Computed values

r²SCAN gives Ba2Rh4InSn (P-3m1) a D(E_F) with spin-orbit interaction of 0.42 per eV per atom.
r²SCAN predicts that ZrTi2Ge (Cmcm) has a per-atom electron population of the occupied Zr(4d) states of 3.2, a band center ε_4d − E_F of occupied Zr states of -1.32 eV, a per-atom electron population of the occupied Ti(3d) states of 2.8, a band center ε_3d − E_F of occupied Ti states of -1.12 eV, a per-atom electron population of the occupied Ge(4s) states of 1.4 and a band center ε_4s − E_F of occupied Ge states of -8.95 eV.
r2SCAN+rVV10 predicts that HgAtF (P-1) has a ⟨q_Bader⟩(Hg) of 0.80 e, a ⟨q_Bader⟩(At) of -0.09 e and a ⟨q_Bader⟩(F) of -0.71 e.
r²SCAN predicts that Ag₃(AsO₄)₂ (P2₁/c) has a net magnetization of 0.066 T.
r²SCAN predicts that Ti₈C₂N (C2/m) has a density of electronic states at ε_F of 0.66 per eV per atom.
r²SCAN gives BaPd₄Pt (Cmmm) (remark: metallic, and in good metals electrons carry most of the heat) a B/G of 2.54, a longitudinal sound velocity of 4.13 km/s, a shear sound velocity of 2.10 km/s, a Debye-averaged speed of sound of 2.35 km/s, a Debye temp. of 261 K and a minimum lattice thermal conductivity of 0.64 W/(m K).
r²SCAN gives Y3Mg3PtCu2 (P-62m) (remark: metallic, and in good metals electrons carry most of the heat) a B/G of 3.66, a longitudinal sound velocity of 4.07 km/s, a shear sound velocity of 1.82 km/s, a Debye-averaged speed of sound of 2.06 km/s, a Debye temp. of 220 K and a minimum lattice thermal conductivity of 0.56 W/(m K).
r2SCAN+SOC gives Cs₂ThCl₈ (C2/m) a valence-band spin splitting of 0.00 meV, a valence-band spin-splitting strength α_v of 0.00 eV Å, a CB spin splitting of 0.00 meV and a conduction-band spin-splitting coefficient α of 0.00 eV Å.